Crystal	Space group	Case	Functional	Remark	Result
unpassivated MgO(100) surface	-	etch step CF4(g) → CF3 (on 1 Mg and 1 O) + F (on 1 Mg), with the surface's Mg-O parted (CF4 breaking its C-F bond), computational cell spanning 1.41 nm² in the surface plane	RPBE//r²SCAN+rVV10	not checked against measurements; a lower path may exist	energy barrier from the adsorbed reactants to the transition state 2.53 eV; barrier height relative to the separated reactants 2.72 eV; reverse activation energy 2.62 eV; overall energy barrier (largest rise from any state to a later one) 2.72 eV
RuAl	Pm$\bar{3}$m	vacancy-assisted Hf migration, on the Al sublattice, in a pair with one Al vacancy	r2SCAN	not checked against measurements; a structure wasn't relaxed in its final electronic state; the vacancy wasn't relaxed in its final electronic state; in the lowest pair an atom of Ru has filled the Al vacancy and left its own site empty	solute–vacancy binding energy (positive = attractive) 0.03 eV
α-quartz SiO2	P3221	As on Si's site next to Ga on Si's site, charge +1, spin 1/2, about C1 symmetry, nucleus: O with 2 Si at 1.59 to 1.63 Å, 2.55 Å from the atom with the most spin	PBEsol on HSE06 geometries	HSE06, which gave the structure, may spread the hole too far	isotropic hyperfine parameter a for ¹⁷O -5.38 MHz; uniaxial hyperfine constant b of the oxygen-17 nucleus (A∥ = a + 2b) -13.1 MHz; nuclear quadrupole coupling constant of ¹⁷O -4.40 MHz; net spin within the atom's Voronoi cell 0.079 electrons
diamond cubic Si	-	Sb–Te complex (Sb$_\text{Si}$–Te$_\text{Si}$), μ$_{tot}$(q = +3) = 0 μB, μ$_{tot}$(q = +2) = 1 μB	r2SCAN	the pair isn't bound at some charges; one charge would lose its carrier to a band; such values missed their lab check	Franck–Condon relaxation energy in charge state +3 after a vertical transition from charge state +2 0.18 eV; Huang-Rhys parameter for charge state +3, from the relaxed geometry of charge state +2 12; effective mode energy in charge state +3, one-dimensional +3/+2 configuration coordinate 15 meV; Franck–Condon relaxation energy in charge state +2 after a vertical transition from charge state +3 0.13 eV; Huang-Rhys parameter for charge state +2, from the relaxed geometry of charge state +3 12; effective mode energy in charge state +2, one-dimensional +3/+2 configuration coordinate 11 meV
4H-SiC	P63mc	Mg on Si's site next to vanadium (V, which isn't a vacancy) on Si's site, 4H polytype, charge -1, on the Si site with 4 C at 1.88 to 1.89 Å and the Si site with 4 C at 1.89 to 1.90 Å, atom: Mg with 4 C at 2.07 to 2.14 Å, part of the defect	HSE06 ΔSCF on r²SCAN geometries	such values missed their lab check, which had only other elements; the frozen core may make Mg's shifts 10 to 20% too large	Mg 2p core-level binding energy shift relative to substitutional Mg on the Si site in charge state -2 0.71 eV
otherwise adsorbate-free InAs(110) surface	-	reaction PH2* → PH* + H* (decomposition of an adsorbed fragment; the group's H moves to a surface As atom that is three or more bonds from its site) at two bonded surface atoms (In-PH2 and As-H), cell cross-section 1.57 nm² parallel to the surface	rev-vdW-DF2//r²SCAN+rVV10	r2SCAN+rVV10 missed its lab check on barriers; the surface rearranged as it relaxed	barrier height 1.34 eV; reverse activation energy 0.25 eV
NbN	P$\bar{6}$m2	C in an interstitial position (C$_\text{i}$), kick-out geometry (lowest energy), C in the N site with the ejected N nearby, 1 N neighbours of C, host N moved off lattice positions, C source CH$_{4}$, by-product H$_{2}$	RPBE on rescaled r²SCAN geometries	not checked against measurements	solution energy E$_{sol}$ excluding zero-point energy 6.24 eV; solution energy including r2SCAN zero-point energy 5.74 eV
a bilayer of GaSe-type Ga2SSe (S-Ga-Ga-Se from the bottom) on H-MoTe2 sliding from AbA BccB to AbA CaaC stacking	-	sites lettered from the bottom, anions in capitals, strained to a common lattice	LDA	not checked against measurements; the LDA lacks long-range dispersion	interlayer binding energy (in AbA BccB stacking) 11.14 meV/Å²
hydroxylated (0001) surface of hexagonal La$_{2}$O$_{3}$ with 10.0 OH groups per nm²	-	Cl atom (bonded to Hf) of intact adsorbed HfCl4, adsorption density 0.83 nm⁻²	r²SCAN ΔSCF on r²SCAN+rVV10 geometries	not checked against measurements; one of several forms of this termination; the surface is metastable, as it has a lower form; a bond of the surface opens; a little less sure, as it converged slowly	ΔBE(Cl 2p3/2) vs. Cl bonded to Hf in HfCl$_{4}$(g) -4.54 eV; final-state term of ΔBE(Cl 2p3/2) vs. gas-phase HfCl$_{4}$ (reference Cl bonded to Hf) -1.01 eV
gas-phase dissociation MnCp(CO)2(N2)⁺ → MnCp(CO)2⁺ + N2	-	-	ωB97M-V//ωB97X-D3(BJ)	not checked against measurements; the double hybrid and the other functionals disagree; a ground state's spin is unsure	ΔE of dissociation at 0 K 0.42 eV
wurtzite GaN	P6$_{3}$mc	Al–Ca complex (Al$_\text{Ga}$–Ca$_\text{Ga}$), charge 0, spin 1/2, about C1 symmetry, nucleus: Ga with 4 N at 1.92 to 1.96 Å, 1.96 Å from the atom with the most spin	DD-PBE0 on HSE06 geometries	-	⁶⁹Ga nuclear quadrupole coupling eQV_zz/h 20.5 MHz; net spin within the atom's Voronoi cell -0.007 electrons
wurtzite AlN	-	Y–vacancy complex (Y$_\text{Al}$–Va$_\text{Al}$), charge -1, spin 1, about Cs symmetry, nucleus: Al with 4 N at 1.86 to 1.89 Å, 1.86 Å from the atom with the most spin, mean of 2 alike	HSE06	-	quadrupole coupling constant C$_{Q}$(²⁷Al) 3.38 MHz; quadrupolar asymmetry parameter η$_{Q}$ 0.74; net spin within the atom's Voronoi cell -0.004 electrons; s-orbital spin population in the atom's PAW sphere -0.003 electrons; PAW-sphere p spin population of the atom -0.005 electrons; d-orbital spin population in the atom's PAW sphere 0.003 electrons
ZnInGaO$_{4}$	R3m	Nb substitutional on In (Nb$_\text{In}$), ordered model, q = +2, n$_{def}$ = 1×10²⁰ cm⁻³, T = 300 K, BTE-RTA without phonon-carrier scattering	HSE06 (partly with r²SCAN force constants) + T-matrix and Boltzmann transport	the same calculation in r2SCAN missed its lab check on dopants that give free carriers; the defect's scattering is probably a little low; the change in the bonds probably reaches beyond the atoms calculated; the real, disordered material conducts heat much less well	cutoff phonon mean free path for 50% accumulation of κ$_{lat}$ 180 nm
α-Al$_{2}$O$_{3}$	-	Co substitutional on Al (Co$_\text{Al}$), net spin moment: 2 μB for charge 0, 3 μB for charge -1, metastable defect configuration for charge 0	DD-r²SCAN	a lower electronic state was found	ΔQ (0/-1) 1.56 amu^½ Å; max. atomic displacement, 0/-1 0.16 Å
Fd-3m Ge with [Cd_Ge] = 1.4×10²¹ cm⁻³ (3.12% of lattice sites)	-	periodic dopants in the neutral charge state, undoped r2SCAN lattice vectors, spin-orbit effects omitted, bottom of the conduction band taken at L	TASK on r²SCAN geometries	the same calculation in HSE06 missed its lab check; the band edge that is followed isn't the host's outermost in this method	calculated E$_{g}$(charged) − E$_{g}$(neutral) for the undoped host with as many holes in jellium 0.033 eV
the reaction (CH3)3CNH2* → CH3C(CH2)(CH3)NH2* + H* on Mo(110) precovered with 10.7 O per nm²	-	1.12 nm² cell	harmonic transition-state theory on r²SCAN+rVV10//rev-vdW-DF2	the same calculation in rev-vdW-DF2 missed its lab check on clean surfaces' barriers; the layer has a lower arrangement that the search missed; the layer rearranges into a higher form than its reference, and a lower one may exist; may be too fast, as any rise to the separated fragments isn't counted	lg(k$_{fwd}$/s⁻¹) at 200 °C 3.2; lg(k$_{fwd}$/s⁻¹) at 300 °C 4.8; lg(k$_{fwd}$/s⁻¹) at 400 °C 5.9
amorphous In-Ga-Zn oxide (In:Ga:Zn = 3:2:1)	-	In atom (bonded to 5 O at 2.06 to 2.47 Å), defect-free, quenched sample 8	r2SCAN	such values missed their lab check, which had only other elements; a learned potential made the glass	¹¹⁵In nuclear quadrupole coupling constant (C_Q) -126 MHz; η$_{Q}$ 0.20
the gas-phase dissociation NbF5(py) → NbF5 + pyridine	-	py: pyridine	ωB97M-V//ωB97X-D3(BJ)	not checked against measurements	dissociation energy at 0 K 1.32 eV
amorphous Y2O3	-	reaction Y-O + NH3 → Y-NH2 + H-O of one molecule with one Y-O bond, at one 2.44 Å bond picked as typical, with the attacked Y bonded to 6 O, and the leaving O to 4 Y at angles of 100°, 106° and 142° to the bond	r²SCAN on r²SCAN+rVV10 geometries	barely checked against measurements; a learned potential made the glass; other bonds change too; probably about 0.2 eV too low, to judge by coupled cluster on molecules; the search is unsure in glasses with a metal; includes the molecule's move from another atom, where it may react more easily; the attacked bond doesn't fully break	reaction barrier measured from the molecule's most stable state beside the bond 1.45 eV
CoCp(CO)2 adsorbed on W(110), with half a layer of O in threefold hollows (2×1)	-	coverage 0.88 per nm², intact	vdW-DF2	not checked against measurements; at best metastable, as a reacted form is lower in r2SCAN+rVV10	E$_{ad}$ (negative values indicate attraction to the surface) -0.22 eV
C in place of O in the a-ZrO$_{2}$ stack between TiN(001) electrodes, with an added 5.2 O/nm²	-	distance to the outermost electrode plane 1.0 Å, interface 1, neighbours: 1 Ti, 2 Zr, sheet density 8.6×10¹³ cm⁻²	HSE06	one site in one model; the defect moves or rebonds away from this site; includes another atom's leaving its site; includes a wider rearrangement of the stack; not checked against measurements	formation energy E$_{form}$ at the metal electrode's Fermi level (chemical potentials from graphite and the O$_{2}$ molecule) 6.12 eV
HfOF$_{2}$ (amorphous)	-	ligand transfer F* + BCl3 → Cl* + BFCl2, which hands Cl to a top Hf atom (originally bonded to 6 F), simulation cell with a 1.39 nm² cross-section parallel to the surface	r²SCAN+rVV10	one site of one small amorphous model	equilibrium length of the newly formed Cl-Hf bond in the optimized product structure 2.30 Å
Os$_{2}$Al$_{3}$	I4/mmm	isolated 3.09 nm thick (101) slab, [010] transport at 300 K, 51-atomic-layer slab with two Al-terminated surfaces, each cleaved 0.59 Å above the underlying Al layer	PBEsol + non-self-consistent spin-orbit coupling on rescaled r²SCAN geometries	not checked against measurements; functionals differ widely on its moments; run without spin, though it may be magnetic	ballistic conductance per width G/W at -0.2 eV relative to the Fermi level 27.4 G₀/nm; ballistic conductance per width G/W at -0.1 eV relative to the Fermi level 23.1 G₀/nm; ballistic conductance per width G/W at +0.1 eV relative to the Fermi level 18.7 G₀/nm; ballistic conductance per width G/W at +0.2 eV relative to the Fermi level 15.4 G₀/nm
non-crystalline In-Ga oxide of metal composition In:Ga = 1:5	-	Ga atom (bonded to 4 O; 3.22 Å from the defect) at an O vacancy (charge +2; the missing O was bonded to 1 In and 2 Ga; nearest metals Ga at 1.7 Å, Ga at 2.3 Å, In at 2.5 Å, Ga at 3.0 Å and Ga at 3.2 Å)	r2SCAN	such values missed their lab check; a learned potential made the glass	C_Q(⁷¹Ga) -19.6 MHz; η$_{Q}$ 0.86